DFT results

When ZrO2:Al,Ge (P21/c monoclinic), Al on 6.25% and Ge on 3.12% of cation sites, compensating vacancies on 1.56% of O sites (stress-free, one quasi-random Zr29Al2GeO63 cell) is calculated with r2SCAN+rVV10 (remark: not checked against measurements), the direction-averaged optical permittivity is 4.74.

We ran r2SCAN + harmonic transition-state theory on an added oxygen atom in amorphous Ru72B28 (mean over cells, no tunneling) (remark: not checked against measurements; leaves out a cell with no converged saddle; for H in metallic glasses such barriers are mostly above the measured ones; a learned potential made the glass; may be off by several orders of magnitude) and found that its log10 of the diffusion coefficient in m²/s at 25 °C is -33.5, its log10 of the diffusion coefficient in m²/s at 100 °C is -28.2 and its log10 of the diffusion coefficient in m²/s at 400 °C is -18.6.

We ran r2SCAN-D4//ωB97X-D3(BJ) on the gas-phase dissociative ionization e⁻ + SnCl2(OiPr) → SnCl2⁺ + OiPr + 2 e⁻ (remark: not checked against measurements) and found that its thermodynamic threshold energy at 0 K is 11.26 eV.

When Cl adsorbed on clean Mo(100), coverage 1.3 nm⁻² (0.79 nm² cell) is calculated with r2SCAN+rVV10 (remark: a rebuilt layer, which a real surface needn't reach; r2SCAN+rVV10's magnetism here may be an artefact), the mean Bader charge before modification of surface Mo bonded to 1 Cl of the added atoms is -0.10 e, the q_Mo from Bader analysis, averaged over surface Mo with 1 bonded added Cl, after modification is 0.20 e, the mean Mo–Mo back-bond length before modification, for back bonds that stay intact, surface Mo bonded to 1 of the added Cl is 2.692 angstrom and the mean d(Mo–Mo) of intact back bonds, post-modification, surface Mo with 1 added Cl is 2.729 angstrom.

We ran r2SCAN+rVV10//rev-vdW-DF2 on Hf5Al3 (space group P63/mcm) (remark: has imaginary modes; only collinear orders in a small cell were searched) and found that its net magnetic moment per f.u. is 0.69 μB and its site magnetic moment (max.) is 0.20 μB.

When one Na atom on substrate-free monolayer 1H-MoSe2 with an isolated O_Se point defect in the top Se sublayer is calculated with rev-vdW-DF2 on r2SCAN+rVV10 geometries (remark: not checked against measurements), the through-layer migration barrier for an atom landing on the upper face, relative to its landing site is 5.36 eV and the Eb(bottom→top) through the sheet, referenced to the landing site is 4.87 eV.

When the N_Si-Zn_Si complex in Si (charge 0, spin 1/2, about Cs symmetry, nucleus: Si with 4 Si at 2.35 to 2.36 Å, 3.84 Å from the atom with the most spin, mean of 2 alike) is calculated with hybrid DFT (HSE06) (remark: the isotropic part lacks core polarization), the ²⁹Si isotropic hyperfine coupling constant is -5.92 MHz and the ²⁹Si anisotropic hyperfine parameter b (with A∥ = a + 2b) is -2.62 MHz.

When the reaction CH3NHCH* → CH3NHC* + H* on Ru(0001) is calculated with optB88-vdW//rev-vdW-DF2 (remark: the same calculation in rev-vdW-DF2 missed its lab check), the forward barrier Ea,fwd, referenced to the adsorbed reactant is 0.20 eV.

We ran r2SCAN on HSE06 geometries on the F_O defect in hafnon (HfSiO4) (charge 0, spin 1/2, about Cs symmetry, nucleus: O with 1 Si at 1.61 Å and 2 Hf at 2.17 Å, 1.61 Å from the atom with the most spin) (remark: this charge is never the stable one; in a test radical the isotropic part was over 25% off the all-electron value) and found that its isotropic part of the ¹⁷O hyperfine tensor is -68.0 MHz and its anisotropic ¹⁷O hyperfine coupling constant b (A∥ = a + 2b) is -9.18 MHz.

When Sn on N's site at the intrinsic stacking fault on (111) in GaN (space group F-43m) (charge -1) is calculated with PBEsol on r2SCAN geometries (remark: not checked against measurements), the dopant segregation energy at the site closest to the fault plane, taken from the side of the polar fault with the lower dopant energy, negative values meaning segregation is favored is 0.197 eV and the dopant segregation energy at the most favorable site near the fault, taken from the side of the polar fault with the lower dopant energy, negative values meaning segregation is favored is 0.088 eV.

We ran DFT (r2SCAN) on the Σ83 (735)[11-2] symmetric tilt grain boundary in fluorite NiSi2 (remark: not checked against measurements) and found that its separation work is 1.72 J m⁻².

We ran DFT (r2SCAN) on the 9 O atoms (those within 4 Å of the defect) at an O vacancy (charge +2; the missing O was bonded to 2 In and 1 Zn; nearest metals In at 2.5 Å, Zn at 2.6 Å, In at 2.7 Å, Ga at 3.3 Å and Ga at 3.6 Å) in amorphous InGaZnO4 of low density (4.75 g/cm³) (remark: not checked against measurements; a learned potential made the glass; the structure isn't a minimum in HSE06; includes a lasting rearrangement of the glass; without the cell's charged background, about 0.2 eV higher per unit of positive charge) and found that its initial-state contribution to the mean oxygen 1s binding-energy shift from the same atoms in the absence of the defect is 0.19 eV.

When the reaction [C5H4N]* + HfCl4 → Cl* + [C5H4N]HfCl3* at a full inhibitor layer of pyridine (bound by pyridine → C5H4N* + ½ H2; 4.7 per nm²), less one molecule per cell, on pristine Cu(111) (1.48 nm² cell, gas at 10 Pa) is calculated with transition-state theory on optB88-vdW//r2SCAN+rVV10 (remark: not checked against measurements; from a constrained structure, not a true saddle; the product can fall back, so it assumes a further step that takes 1 s; with estimated vibrations), the log₁₀ of the net reaction rate per surface site (s⁻¹) at 150 °C, side reactions ignored is -13.8, the log₁₀ of the net reaction rate per surface site (s⁻¹) at 250 °C, side reactions ignored is -13.5 and the log₁₀ of the net reaction rate per surface site (s⁻¹) at 350 °C, side reactions ignored is -13.3.

We ran r2SCAN+rVV10 on a surface Hf atom (bonded to 4 O, and to Cl of the adsorbate; 0.9 Å below the adsorbate-free surface's top heavy atom) beside reacted SiMe3Cl (split into C3H9Si (on O) and Cl (on Hf)) on bare monoclinic HfO2(001) (coverage 0.95 per nm²) (remark: the surface is metastable, as it has a lower form; other products may be lower) and found that its shortest Hf–O bond is 1.91 angstrom, its distance from Hf to its farthest bonded O neighbor is 2.11 angstrom and its hafnium–chlorine bond distance to the adsorbate is 2.44 angstrom.

We ran r2SCAN on r2SCAN+rVV10 geometries on a C atom (in C3H7ClSi; bonded to 2 H, C and Si) of reacted Si(nPr)Cl3 (split into C3H7ClSi (on Co) and 2 × Cl (on Co)) on bare Co(0001) surface (coverage 1.19 per nm²) (remark: other products may be lower) and found that its net Bader charge of the carbon atom in the ground state is -0.72 e, its Bader charge of C with the core hole (hole charge included) is -1.35 e and its number of electrons gained by the adsorbate on core-hole formation from Bader analysis, which overestimates the charge transfer is 0.85.

When the reaction O-H* + Hf(MeCp)2Me2 → O-Hf(MeCp)Me2* + MeCpH (Hf(MeCp)2Me2 = dimethylbis(methylcyclopentadienyl)hafnium) on SiOCH model surface of methylated a-SiO2 (2.8 Si-CH3/nm², 1.4 OH/nm²) (1.45 nm² cell) is calculated with r2SCAN+rVV10 (remark: one patch of a glass that a learned potential made; the slab may have a lower form), the product-state length of the newly formed Hf–O bond is 1.95 angstrom.